First-principles data

With DFT-PBE, we obtain for SiGe [P-6m2] (-1.6% uniaxial strain along [11-20]) a length of lattice vector c of 13.06 Å, a mass density of 3.841 g cm⁻³, a mean NN distance of 2.410 Å, a d_min(Si–first shell) of 2.387 Å, a maximum first-shell bond length around silicon of 2.433 Å and an avg. transverse strain εT of 0.305 %.
Calculations on MoN [P63/mmc] with DFT-PBE yield a DOS within ~0.2 eV of EF of 0.382 states/eV per atom.
Calculations on a 2D sheet of ordered InSe0.5S0.5 with DFT-PBEsol yield an E_vac − E_VBM of 6.2 eV.
With GLLB-SC, we obtain for trigonal ordered Cd0.5Mg0.5Te [P3m1, No. 156] (-0.8% isotropic strain within the (0001) plane) an average electron effective mass of 0.15 m_e.
Calculations on cubic ordered GeSe0.75S0.25 [Pm-3m, No. 221] with DFT-PBE yield an E_form of -0.2 eV per atom.
With DFT-PBEsol, we obtain for trigonal SnPdNiAu [P3m1, No. 156] an average volume per atom of 17 A^3/atom.
With DFT-PBEsol, we obtain for W3VS5Se3 [P3m1] (+1% biaxial strain in the (0001) plane) a magnetic moment of 0.1 μB per atom.
Calculations on dhcp Pd with DFT (r2SCAN) yield a DOS within ~0.2 eV of EF of 2.150 states/eV per atom and a mean carrier speed at the Fermi energy of 2.305 10⁵ m/s.
With DFT-PBEsol, we obtain for CdIn2Se4 [P-42m] (-1.2% uniaxial strain along [100]) a lowest zone-center optical phonon frequency (negative if imaginary) of 49.04 cm^-1.
With AM05, we obtain for rhombohedral ordered Sc0.5Ga0.5N [R-3m, No. 166] an average volume per atom of 10 A^3/atom.
Calculations on Ga4TeSe3 [P3m1] (-1.5% uniaxial strain along [1-100]) with PBE+D3(BJ) yield a strain energy Es of 1.634 meV atom⁻¹ and an axial stress under uniaxial loading (tensile positive) of -1.235 GPa.
Calculations on orthorhombic Ga2MnTi [Cmmm, No. 65] (+2.25% isotropic strain within the (001) plane) with DFT-PBEsol (remark: doubtful) yield a strain energy Es of 7.697 meV atom⁻¹.